Relaxed structures from a DFT study of interstitial H at the As core of the Lomer edge dislocation in GaAs (F-43m)

They can include metastable forms and reference structures, such as a clean host or a free molecule. Learned potentials proposed many of the starting structures, and made any amorphous part.

The defect in the dipole's cell (As280Ga280H, charge -3), relaxed in r2SCAN:
561
Lattice="19.9079 -20.1493 -2.0116 19.9108 20.1493 1.9971 0 0 16.0337" pbc="T T T"
As 30.525 -4.738 -0.222
Ga 19.957 -17.999 -0.007
As 22.052 -16.561 -0.011
As 18.096 -16.488 -0.002
Ga 24.441 -12.283 -0.013
Ga 20.454 -12.239 -0.006
Ga 16.547 -12.148 -0.005
Ga 12.63 -11.992 -0.002
As 26.513 -10.89 -0.017
As 18.533 -10.756 -0.006
As 22.464 -10.805 -0.008
As 10.614 -10.682 -0.002
As 14.636 -10.686 -0.003
Ga 8.632 -6.68 -0.001
Ga 12.598 -6.679 -0.003
Ga 16.5 -6.567 -0.004
Ga 20.375 -6.475 -0.006
Ga 24.394 -6.468 -0.007
Ga 28.552 -6.322 -0.036
Ga 32.498 -6.322 -0.038
As 10.615 -5.367 -0.003
As 6.727 -5.227 -0.002
As 14.503 -5.228 -0.004
As 18.355 -5.039 -0.005
As 22.32 -5.027 -0.009
As 26.362 -4.988 -0.004
As 34.688 -4.986 -0.012
Ga 9.399 -1.24 -0.003
Ga 11.833 -1.24 -0.004
Ga 5.557 -0.821 -0.002
Ga 15.675 -0.821 -0.005
Ga 1.55 -0.736 0.002
Ga 19.683 -0.736 -0.006
Ga 23.715 -0.697 0
Ga 37.337 -0.695 -0.011
Ga 27.734 -0.616 0.013
Ga 33.313 -0.615 0.013
Ga 30.525 -3.417 1.888
As 19.558 -19.4 1.996
Ga 18.311 -15.082 2.003
Ga 22.265 -15.139 1.994
As 20.343 -13.659 1.999
As 24.351 -13.738 1.991
As 16.476 -13.524 1.999
Ga 18.535 -9.362 1.998
Ga 22.469 -9.361 1.998
Ga 26.519 -9.387 1.979
Ga 30.525 -9.384 1.982
Ga 10.615 -9.34 2.003
Ga 14.627 -9.34 2.001
As 8.606 -8.023 2.003
As 12.623 -8.022 2.001
As 16.578 -7.937 2
As 20.475 -7.902 1.998
As 24.472 -7.929 1.995
As 28.514 -7.864 1.961
Ga 10.616 -4.033 2.001
Ga 6.844 -3.864 2.002
Ga 14.389 -3.865 2
Ga 18.164 -3.623 1.999
Ga 22.133 -3.593 1.995
Ga 26.231 -3.517 1.99
Ga 34.818 -3.515 1.983
As 8.792 -2.515 2.001
As 12.44 -2.517 2.001
As 5.121 -2.214 2.002
As 16.11 -2.214 1.999
As 20.046 -2.143 1.997
As 24.056 -2.119 2.001
As 36.994 -2.117 1.99
As 28.213 -2.014 1.993
As 32.835 -2.014 1.993
Ga 8.189 1.912 2
Ga 13.045 1.911 1.998
Ga 4.063 2.104 2.004
Ga 17.17 2.104 1.997
Ga 21.184 2.149 2.002
Ga 25.092 2.221 2.006
Ga 35.958 2.221 2.004
Ga 28.789 2.658 1.995
Ga 32.257 2.656 1.987
As 10.617 3.106 1.998
As 6.248 3.47 2
As 14.985 3.47 1.997
As 19.09 3.587 2
As 23.044 3.662 2
As 26.766 3.923 1.999
As 34.281 3.92 1.994
As 30.523 4.26 1.997
Ga 8.606 7.723 1.996
Ga 12.627 7.724 1.995
Ga 16.701 7.865 1.998
Ga 20.685 7.911 1.997
Ga 24.592 8.003 1.999
Ga 28.51 8.158 1.997
As 10.617 9.246 1.993
As 14.628 9.26 1.996
As 18.676 9.345 1.996
As 22.606 9.395 1.998
As 26.503 9.464 1.997
Ga 24.642 13.584 1.997
Ga 16.748 13.683 2.002
Ga 20.767 13.675 1.998
As 18.821 15.123 1.999
As 22.786 15.111 1.996
As 30.525 -4.864 3.948
Ga 19.952 -18 4
As 22.049 -16.563 3.997
As 18.09 -16.491 4.005
Ga 24.442 -12.282 3.992
Ga 20.454 -12.24 4.003
Ga 16.546 -12.148 4.004
Ga 12.629 -11.992 4.008
As 26.516 -10.886 3.984
As 18.533 -10.757 4.003
As 22.463 -10.806 4.001
As 10.614 -10.682 4.008
As 14.636 -10.686 4.006
Ga 8.631 -6.679 4.007
Ga 12.599 -6.679 4.005
Ga 16.502 -6.566 4.004
Ga 20.378 -6.474 4.002
Ga 24.397 -6.463 3.997
Ga 28.495 -6.388 3.977
Ga 32.555 -6.389 3.975
As 10.615 -5.367 4.005
As 6.726 -5.227 4.006
As 14.505 -5.228 4.004
As 18.359 -5.039 4.003
As 22.325 -5.026 3.999
As 26.371 -4.978 3.997
As 34.679 -4.976 3.989
Ga 9.399 -1.239 4.005
Ga 11.834 -1.24 4.005
Ga 5.554 -0.82 4.006
Ga 15.678 -0.821 4.003
Ga 1.542 -0.737 4.01
Ga 19.69 -0.737 4.001
Ga 23.733 -0.698 4.005
Ga 37.319 -0.696 3.994
Ga 27.786 -0.639 3.997
Ga 33.26 -0.638 3.997
As 7.753 0.529 4.004
As 13.48 0.529 4.003
As 3.683 0.7 4.008
As 17.549 0.7 4
As 21.583 0.748 4.005
As 25.603 0.841 4.003
As 35.448 0.841 4.001
As 29.275 1.324 4.004
As 31.768 1.322 3.996
Ga 10.617 4.635 4.001
Ga 6.41 4.914 4.004
Ga 14.823 4.914 4
Ga 18.876 5.01 4.004
Ga 22.828 5.068 4.004
Ga 26.676 5.293 4.004
Ga 34.372 5.291 3.998
Ga 30.524 5.556 4.002
As 8.586 6.214 4
As 12.647 6.215 3.999
As 16.79 6.41 4.002
As 20.796 6.492 4.001
As 24.662 6.627 4.003
As 28.516 6.825 4.002
As 32.533 6.825 4
Ga 14.623 10.762 3.992
Ga 18.672 10.789 4.002
Ga 22.605 10.789 4.003
Ga 26.513 10.809 4.002
As 16.668 12.222 4.003
As 20.665 12.249 4.002
As 24.563 12.213 4.001
As 12.627 12.285 3.972
Ga 22.979 16.526 4
Ga 19.009 16.557 4.002
As 21.096 18.007 4.003
As 19.555 -19.4 6.004
Ga 18.31 -15.083 6.008
Ga 22.265 -15.138 6
As 20.343 -13.659 6.007
As 24.352 -13.737 5.997
As 16.475 -13.525 6.008
Ga 18.536 -9.362 6.006
Ga 22.47 -9.359 6.004
Ga 26.51 -9.401 5.991
Ga 10.615 -9.339 6.011
Ga 14.628 -9.339 6.009
As 8.605 -8.022 6.011
As 12.624 -8.022 6.01
As 16.579 -7.937 6.008
As 20.475 -7.901 6.006
As 24.475 -7.927 6.001
As 28.508 -7.888 5.985
Ga 10.615 -4.033 6.009
Ga 6.843 -3.864 6.01
Ga 14.39 -3.864 6.008
Ga 18.167 -3.623 6.007
Ga 22.139 -3.593 6.004
Ga 26.237 -3.523 6.005
Ga 34.811 -3.521 5.997
Ga 30.524 -3.38 5.97
As 8.792 -2.515 6.009
As 12.44 -2.517 6.009
As 5.119 -2.214 6.01
As 16.112 -2.215 6.007
As 20.05 -2.143 6.005
As 24.064 -2.12 6.009
As 36.986 -2.118 5.997
As 28.218 -2.015 6.005
As 32.829 -2.015 6.005
Ga 8.188 1.911 6.008
Ga 13.046 1.911 6.006
Ga 4.061 2.103 6.012
Ga 17.172 2.104 6.004
Ga 21.188 2.148 6.009
Ga 25.1 2.211 6.008
Ga 35.949 2.21 6.006
Ga 28.786 2.657 6.011
Ga 32.259 2.655 6.003
As 10.617 3.106 6.006
As 6.247 3.47 6.008
As 14.986 3.47 6.004
As 19.092 3.586 6.008
As 23.049 3.659 6.007
As 26.765 3.923 6.009
As 34.282 3.92 6.003
As 30.523 4.257 6.007
Ga 8.605 7.723 6.002
Ga 12.628 7.723 6.002
Ga 16.699 7.867 6.003
Ga 20.686 7.911 6.006
Ga 24.592 8.002 6.008
Ga 28.51 8.158 6.007
As 10.617 9.245 5.996
As 14.626 9.263 5.998
As 18.676 9.344 6.005
As 22.606 9.395 6.007
As 26.503 9.464 6.006
Ga 24.64 13.584 6.005
Ga 16.744 13.687 6.006
Ga 20.763 13.676 6.006
As 18.816 15.124 6.007
As 22.783 15.111 6.004
Ga 19.955 -17.999 8.006
As 22.051 -16.562 8.005
As 18.092 -16.491 8.012
Ga 24.439 -12.285 8.003
Ga 20.454 -12.24 8.01
Ga 16.547 -12.148 8.012
Ga 12.63 -11.992 8.016
As 26.512 -10.892 7.997
As 18.533 -10.757 8.01
As 22.464 -10.806 8.009
As 10.614 -10.682 8.016
As 14.636 -10.686 8.013
Ga 8.631 -6.679 8.015
Ga 12.599 -6.679 8.013
Ga 16.502 -6.566 8.012
Ga 20.379 -6.474 8.01
Ga 24.397 -6.465 8.006
Ga 28.493 -6.396 7.992
Ga 32.557 -6.396 7.991
As 10.615 -5.367 8.014
As 6.726 -5.227 8.015
As 14.505 -5.228 8.012
As 18.359 -5.039 8.011
As 22.326 -5.026 8.008
As 26.371 -4.982 8.01
As 34.678 -4.981 8.002
As 30.525 -4.882 7.971
Ga 9.399 -1.239 8.013
Ga 11.834 -1.24 8.013
Ga 5.553 -0.821 8.014
Ga 15.679 -0.821 8.011
Ga 1.54 -0.737 8.017
Ga 19.692 -0.737 8.009
Ga 23.736 -0.7 8.014
Ga 37.315 -0.698 8.003
Ga 27.794 -0.644 8.022
Ga 33.253 -0.643 8.022
As 7.752 0.529 8.012
As 13.48 0.528 8.011
As 3.682 0.7 8.016
As 17.55 0.7 8.008
As 21.586 0.748 8.013
As 25.608 0.838 8.012
As 35.443 0.837 8.01
As 29.276 1.323 8.018
As 31.768 1.321 8.01
Ga 10.617 4.635 8.009
Ga 6.41 4.914 8.012
Ga 14.823 4.914 8.008
Ga 18.875 5.01 8.011
Ga 22.828 5.067 8.01
Ga 26.676 5.291 8.014
Ga 34.372 5.289 8.008
Ga 30.524 5.553 8.014
As 8.586 6.215 8.007
As 12.647 6.215 8.006
As 16.789 6.412 8.008
As 20.797 6.491 8.009
As 24.662 6.626 8.012
As 28.517 6.823 8.011
As 32.532 6.823 8.009
Ga 10.617 10.748 8.002
Ga 14.631 10.748 8.005
Ga 18.671 10.791 8.009
Ga 22.605 10.789 8.011
Ga 26.512 10.81 8.01
As 16.665 12.224 8.009
As 20.665 12.25 8.01
As 24.562 12.214 8.009
As 12.634 12.261 7.996
Ga 22.976 16.526 8.009
Ga 19.003 16.557 8.012
As 21.092 18.006 8.011
As 19.563 -19.398 10.011
Ga 18.31 -15.084 10.016
Ga 22.265 -15.139 10.009
As 20.342 -13.66 10.015
As 24.351 -13.738 10.008
As 16.476 -13.525 10.016
Ga 18.535 -9.362 10.014
Ga 22.469 -9.36 10.013
Ga 26.508 -9.403 10.002
Ga 10.615 -9.339 10.019
Ga 14.628 -9.339 10.017
As 8.605 -8.022 10.019
As 12.624 -8.022 10.017
As 16.578 -7.937 10.016
As 20.475 -7.901 10.014
As 24.473 -7.928 10.011
As 28.503 -7.893 9.999
Ga 10.616 -4.033 10.018
Ga 6.843 -3.864 10.019
Ga 14.389 -3.864 10.016
Ga 18.165 -3.623 10.015
Ga 22.137 -3.593 10.014
Ga 26.239 -3.521 10.018
Ga 34.81 -3.519 10.01
Ga 30.525 -3.404 10.006
As 8.792 -2.515 10.017
As 12.44 -2.517 10.017
As 5.12 -2.214 10.018
As 16.111 -2.215 10.015
As 20.049 -2.143 10.013
As 24.063 -2.12 10.018
As 36.987 -2.118 10.007
As 28.222 -2.023 10.027
As 32.825 -2.022 10.027
Ga 8.188 1.912 10.016
Ga 13.045 1.912 10.014
Ga 4.061 2.104 10.019
Ga 17.171 2.104 10.012
Ga 21.185 2.149 10.015
Ga 25.096 2.213 10.014
Ga 35.953 2.212 10.013
Ga 32.258 2.65 10.022
Ga 28.787 2.651 10.03
As 10.617 3.106 10.013
As 6.247 3.47 10.016
As 14.985 3.47 10.012
As 19.09 3.587 10.015
As 23.047 3.659 10.013
As 26.766 3.92 10.017
As 34.281 3.918 10.012
As 30.523 4.253 10.018
Ga 8.604 7.719 10.012
Ga 12.629 7.72 10.012
Ga 16.702 7.864 10.013
Ga 20.686 7.911 10.013
Ga 24.592 8.002 10.016
Ga 28.51 8.158 10.014
As 10.617 9.24 10.009
As 14.629 9.257 10.011
As 18.676 9.345 10.013
As 22.606 9.395 10.015
As 26.503 9.464 10.014
Ga 24.64 13.585 10.013
Ga 16.745 13.685 10.015
Ga 20.763 13.676 10.014
As 18.815 15.124 10.016
As 22.782 15.111 10.013
Ga 19.957 -17.998 12.016
As 22.052 -16.561 12.014
As 18.093 -16.49 12.021
Ga 24.441 -12.284 12.012
Ga 20.454 -12.24 12.019
Ga 16.547 -12.148 12.02
Ga 12.63 -11.991 12.023
As 26.513 -10.89 12.009
As 18.533 -10.756 12.019
As 22.464 -10.806 12.017
As 10.614 -10.682 12.023
As 14.637 -10.685 12.022
Ga 8.632 -6.679 12.023
Ga 12.599 -6.679 12.021
Ga 16.501 -6.566 12.02
Ga 20.376 -6.475 12.018
Ga 24.397 -6.463 12.015
Ga 28.486 -6.403 12.01
Ga 32.564 -6.403 12.009
As 10.615 -5.367 12.022
As 6.727 -5.227 12.023
As 14.504 -5.228 12.021
As 18.357 -5.039 12.02
As 22.322 -5.027 12.018
As 26.364 -4.976 12.027
As 34.685 -4.975 12.018
As 30.525 -4.93 11.981
Ga 9.399 -1.239 12.021
Ga 11.833 -1.24 12.021
Ga 5.556 -0.82 12.022
Ga 15.676 -0.82 12.019
Ga 1.546 -0.736 12.025
Ga 19.685 -0.736 12.016
Ga 23.723 -0.694 12.018
Ga 37.328 -0.692 12.008
Ga 27.768 -0.648 12.046
Ga 33.278 -0.647 12.047
As 7.753 0.53 12.021
As 13.479 0.53 12.019
As 3.686 0.7 12.024
As 17.546 0.701 12.016
As 21.577 0.751 12.02
As 25.595 0.842 12.015
As 35.455 0.842 12.013
As 29.274 1.305 12.028
As 31.77 1.303 12.02
Ga 10.617 4.634 12.018
Ga 6.41 4.914 12.02
Ga 14.823 4.914 12.017
Ga 18.875 5.01 12.019
Ga 22.829 5.066 12.018
Ga 26.675 5.291 12.021
Ga 34.373 5.289 12.016
Ga 30.524 5.556 12.019
As 8.586 6.213 12.018
As 12.647 6.214 12.017
As 16.79 6.411 12.019
As 20.797 6.491 12.017
As 24.661 6.626 12.02
As 28.515 6.824 12.018
As 32.534 6.824 12.017
Ga 10.617 10.748 12.015
Ga 14.634 10.746 12.015
Ga 18.672 10.79 12.017
Ga 22.605 10.789 12.019
Ga 26.513 10.81 12.017
As 16.667 12.223 12.019
As 20.666 12.249 12.018
As 24.562 12.213 12.017
As 12.638 12.256 12.011
Ga 22.977 16.526 12.017
Ga 19.005 16.557 12.022
As 21.093 18.006 12.019
H 30.524 -1.838 12.395
Ga 30.524 -2.972 13.545
As 19.567 -19.397 14.022
Ga 18.311 -15.083 14.025
Ga 22.266 -15.138 14.019
As 20.343 -13.659 14.023
As 24.351 -13.737 14.016
As 16.476 -13.524 14.024
Ga 18.535 -9.362 14.023
Ga 22.469 -9.359 14.021
Ga 26.513 -9.395 14.015
Ga 30.525 -9.391 14.009
Ga 10.615 -9.34 14.028
Ga 14.627 -9.339 14.026
As 8.606 -8.022 14.028
As 12.623 -8.022 14.026
As 16.578 -7.937 14.025
As 20.474 -7.901 14.022
As 24.473 -7.927 14.019
As 28.506 -7.881 14.022
Ga 10.616 -4.033 14.026
Ga 6.846 -3.865 14.027
Ga 14.386 -3.865 14.025
Ga 18.154 -3.625 14.024
Ga 22.109 -3.594 14.022
Ga 26.165 -3.521 14.043
Ga 34.885 -3.52 14.034
As 8.793 -2.515 14.026
As 12.438 -2.517 14.026
As 5.127 -2.213 14.027
As 16.105 -2.214 14.024
As 20.032 -2.142 14.022
As 24.019 -2.115 14.025
As 37.032 -2.113 14.015
Ga 8.189 1.912 14.025
Ga 13.045 1.911 14.023
Ga 4.062 2.104 14.028
Ga 17.17 2.104 14.021
Ga 21.183 2.15 14.024
Ga 25.095 2.214 14.018
Ga 35.954 2.214 14.016
Ga 28.788 2.653 14.023
Ga 32.257 2.652 14.014
As 10.617 3.106 14.023
As 6.248 3.47 14.025
As 14.985 3.47 14.022
As 19.089 3.588 14.025
As 23.046 3.66 14.023
As 26.765 3.92 14.025
As 34.281 3.918 14.02
As 30.523 4.256 14.022
Ga 8.604 7.721 14.021
Ga 12.629 7.721 14.021
Ga 16.701 7.865 14.023
Ga 20.686 7.911 14.021
Ga 24.591 8.003 14.024
Ga 28.509 8.159 14.022
As 10.617 9.241 14.021
As 14.628 9.259 14.023
As 18.676 9.345 14.021
As 22.606 9.395 14.023
As 26.502 9.464 14.022
Ga 24.641 13.584 14.021
Ga 16.745 13.687 14.023
Ga 20.765 13.675 14.022
As 18.82 15.123 14.025
As 22.785 15.111 14.021
As 28.086 -2.005 14.066
As 32.961 -2.005 14.066
As 7.754 0.53 16.03
As 13.478 0.529 16.028
As 3.687 0.7 16.034
As 17.545 0.701 16.026
As 21.574 0.751 16.03
As 25.578 0.851 16.036
As 35.473 0.851 16.035
As 29.272 1.315 16.028
As 31.772 1.313 16.02
Ga 10.617 4.635 16.027
Ga 6.41 4.914 16.03
Ga 14.823 4.915 16.026
Ga 18.875 5.01 16.029
Ga 22.828 5.067 16.027
Ga 26.675 5.292 16.028
Ga 34.373 5.29 16.023
Ga 30.524 5.556 16.024
As 8.586 6.214 16.027
As 12.647 6.215 16.026
As 16.789 6.411 16.028
As 20.796 6.492 16.026
As 24.661 6.627 16.028
As 28.515 6.825 16.026
As 32.533 6.824 16.024
Ga 14.628 10.754 16.028
Ga 18.671 10.792 16.025
Ga 22.605 10.789 16.027
Ga 26.513 10.81 16.026
As 16.667 12.224 16.027
As 20.666 12.25 16.027
As 24.563 12.214 16.026
As 12.635 12.268 16.033
Ga 22.989 16.525 16.026
Ga 19.033 16.556 16.029
As 21.111 18.007 16.028
